Computed values

At the r²SCAN level, monoclinic C1 Fe2 Ho2 Si2 (space group C2/m, No. 12) shows a barycentre of the filled part of the C 2p band referenced to the Fermi energy of -3.81 eV.
At the r2SCAN+rVV10 level, monoclinic Bi1 Po1 Tl3 (space group P2₁/m, No. 11) shows a barycentre of the filled part of the Bi 6p band referenced to the Fermi energy of -2.68 eV, a n(Po 6p) per atom summed over filled states of 4.2 and a barycentre of the filled part of the Po 6p band referenced to the Fermi energy of -2.54 eV.
According to r2SCAN+rVV10, SrAgSnTe3 (space group P21/m) has a barycentre of the filled part of the Te 5s band referenced to the Fermi energy of -10.97 eV, a n(Te 5p) per atom summed over filled states of 4.7 and a barycentre of the filled part of the Te 5p band referenced to the Fermi energy of -2.29 eV.
According to r2SCAN+rVV10, rhombohedral K3 Pu3 Sb1 Se8 (space group R3̄m, No. 166) has a barycentre of the filled part of the Sb 5s band referenced to the Fermi energy of -7.95 eV, a n(Sb 5p) per atom summed over filled states of 2.3, a n(Se 4p) per atom summed over filled states of 4.6 and a barycentre of the filled part of the Se 4p band referenced to the Fermi energy of -2.42 eV.
According to r²SCAN, Sc2InC (space group P63/mmc) has a barycentre of the filled part of the C 2p band referenced to the Fermi energy of -2.01 eV.
According to r2SCAN+rVV10, rhombohedral Bi2 C1 Zr2 (space group R3̄m, No. 166) has a barycentre of the filled part of the Bi 6p band referenced to the Fermi energy of -2.75 eV.
At the r²SCAN level, tetragonal Cr2 La1 P2 (space group I4/mmm, No. 139) shows a barycentre of the filled part of the P 3p band referenced to the Fermi energy of -3.88 eV.
According to r²SCAN, orthorhombic Am1 Cr1 S3 (space group Pnma, No. 62) has a barycentre of the filled part of the S 3p band referenced to the Fermi energy of -3.03 eV.
At the r2SCAN+rVV10 level, cubic Pb1 Te3 (space group Im3̄m, No. 229) shows a barycentre of the filled part of the Te 5p band referenced to the Fermi energy of -2.90 eV.
At the r2SCAN+rVV10 level, orthorhombic Bi3 In2 Sr3 (space group Cmcm, No. 63) shows a barycentre of the filled part of the Bi 6p band referenced to the Fermi energy of -2.39 eV.
According to r2SCAN+rVV10, In2SnBi (space group Pmmn) has a barycentre of the filled part of the Sn 5p band referenced to the Fermi energy of -2.75 eV, a n(Bi 6s) per atom summed over filled states of 1.7, a barycentre of the filled part of the Bi 6s band referenced to the Fermi energy of -10.78 eV, a n(Bi 6p) per atom summed over filled states of 3.1 and a barycentre of the filled part of the Bi 6p band referenced to the Fermi energy of -2.82 eV.
At the r²SCAN level, LaNiRhAs2 (space group P4/nmm) shows a barycentre of the filled part of the Rh 4d band referenced to the Fermi energy of -2.92 eV, a n(As 4s) per atom summed over filled states of 1.5, a barycentre of the filled part of the As 4s band referenced to the Fermi energy of -11.85 eV, a n(As 4p) per atom summed over filled states of 3.5 and a barycentre of the filled part of the As 4p band referenced to the Fermi energy of -4.28 eV.
According to r²SCAN, monoclinic C1 Ge2 La2 Mo2 (space group C2/m, No. 12) has a barycentre of the filled part of the Ge 4s band referenced to the Fermi energy of -8.72 eV, a n(Ge 4p) per atom summed over filled states of 2.9, a barycentre of the filled part of the Ge 4p band referenced to the Fermi energy of -2.64 eV, a n(C 2p) per atom summed over filled states of 3.1 and a barycentre of the filled part of the C 2p band referenced to the Fermi energy of -3.09 eV.
At the r2SCAN+rVV10 level, rhombohedral Au1 La1 S1 Sb1 (space group R3̄m, No. 166) shows a barycentre of the filled part of the Sb 5s band referenced to the Fermi energy of -9.67 eV, a n(Sb 5p) per atom summed over filled states of 3.5, a barycentre of the filled part of the Sb 5p band referenced to the Fermi energy of -3.36 eV, a n(S 3p) per atom summed over filled states of 4.5 and a barycentre of the filled part of the S 3p band referenced to the Fermi energy of -3.40 eV.
According to r2SCAN+rVV10, monoclinic As4 Ba2 Ga2 In1 (space group C2/m, No. 12) has a barycentre of the filled part of the Ga 4s band referenced to the Fermi energy of -7.29 eV, a n(Ga 4p) per atom summed over filled states of 1.9, a n(As 4s) per atom summed over filled states of 1.6, a barycentre of the filled part of the As 4s band referenced to the Fermi energy of -10.94 eV, a n(As 4p) per atom summed over filled states of 4.1 and a barycentre of the filled part of the As 4p band referenced to the Fermi energy of -3.14 eV.
At the r2SCAN+rVV10 level, monoclinic Mn2 Rb2 S6 U1 (space group C2/m, No. 12) shows a barycentre of the filled part of the U 5f band referenced to the Fermi energy of -1.33 eV, a n(S 3p) per atom summed over filled states of 4.8 and a barycentre of the filled part of the S 3p band referenced to the Fermi energy of -2.91 eV.
According to r2SCAN+rVV10, orthorhombic Sc2 Te4 Y1 (space group Cmcm, No. 63) has a barycentre of the filled part of the Te 5p band referenced to the Fermi energy of -3.90 eV.
According to r2SCAN+rVV10, trigonal S4 Se2 Ta2 Ti1 (space group P3m1, No. 156) has a barycentre of the filled part of the S 3p band referenced to the Fermi energy of -3.39 eV.
According to r²SCAN, monoclinic Na3 Np1 S6 Ti2 (space group C2/m, No. 12) has a barycentre of the filled part of the S 3p band referenced to the Fermi energy of -3.81 eV.
At the r²SCAN level, tetragonal B2 C1 Yb1 (space group P4₂/mbc, No. 135) shows a barycentre of the filled part of the C 2p band referenced to the Fermi energy of -4.82 eV.
At the r2SCAN+rVV10 level, tetragonal Bi2 In1 Mg2 (space group P4/mbm, No. 127) shows a barycentre of the filled part of the Bi 6p band referenced to the Fermi energy of -2.78 eV.
At the r2SCAN+rVV10 level, tetragonal Bi4 C3 Y10 (space group I4/mmm, No. 139) shows a barycentre of the filled part of the Bi 6p band referenced to the Fermi energy of -3.43 eV.
At the r2SCAN+rVV10 level, orthorhombic Ba2 Sb1 Se5 Te1 (space group Cmc2₁, No. 36) shows a barycentre of the filled part of the Te 5s band referenced to the Fermi energy of -11.63 eV, a n(Te 5p) per atom summed over filled states of 3.7, a barycentre of the filled part of the Te 5p band referenced to the Fermi energy of -3.69 eV, a n(Se 4p) per atom summed over filled states of 4.8 and a barycentre of the filled part of the Se 4p band referenced to the Fermi energy of -2.66 eV.
At the r²SCAN level, orthorhombic Cu1 Ge2 P3 (space group Imm2, No. 44) shows a barycentre of the filled part of the P 3p band referenced to the Fermi energy of -4.61 eV.
At the r²SCAN level, CuMnNbS4 (space group Imma) shows a barycentre of the filled part of the S 3p band referenced to the Fermi energy of -3.87 eV.
According to r2SCAN+rVV10, orthorhombic Ba2 Ge1 La1 Se5 (space group Cmc2₁, No. 36) has a barycentre of the filled part of the Ge 4s band referenced to the Fermi energy of -8.80 eV, a n(Ge 4p) per atom summed over filled states of 2.2, a n(Se 4p) per atom summed over filled states of 4.9 and a barycentre of the filled part of the Se 4p band referenced to the Fermi energy of -2.77 eV.
At the r2SCAN+rVV10 level, rhombohedral Ga1 Sb1 Te2 (space group R3̄m, No. 166) shows a barycentre of the filled part of the Sb 5p band referenced to the Fermi energy of -4.13 eV, a n(Te 5s) per atom summed over filled states of 1.8, a barycentre of the filled part of the Te 5s band referenced to the Fermi energy of -11.87 eV, a n(Te 5p) per atom summed over filled states of 4.2 and a barycentre of the filled part of the Te 5p band referenced to the Fermi energy of -3.53 eV.
According to r2SCAN+rVV10, SrLa5Bi6 (space group C2/m) has a barycentre of the filled part of the Bi 6p band referenced to the Fermi energy of -1.20 eV.
At the r2SCAN+rVV10 level, rhombohedral Ag4 Sn2 Te5 (space group R3̄m, No. 166) shows a barycentre of the filled part of the Te 5s band referenced to the Fermi energy of -11.41 eV, a n(Te 5p) per atom summed over filled states of 4.5 and a barycentre of the filled part of the Te 5p band referenced to the Fermi energy of -2.79 eV.
According to r2SCAN+rVV10, orthorhombic As3 Ba3 Sn1 (space group Pnma, No. 62) has a barycentre of the filled part of the As 4s band referenced to the Fermi energy of -10.52 eV, a n(As 4p) per atom summed over filled states of 4.5 and a barycentre of the filled part of the As 4p band referenced to the Fermi energy of -2.35 eV.
At the r2SCAN+rVV10 level, La6ScSe8 (space group Fm-3m) shows a barycentre of the filled part of the Se 4p band referenced to the Fermi energy of -4.22 eV.
According to r2SCAN+rVV10, monoclinic La4 P1 S2 Se1 (space group P2/m, No. 10) has a barycentre of the filled part of the Se 4p band referenced to the Fermi energy of -4.27 eV, a n(S 3p) per atom summed over filled states of 4.5 and a barycentre of the filled part of the S 3p band referenced to the Fermi energy of -4.59 eV.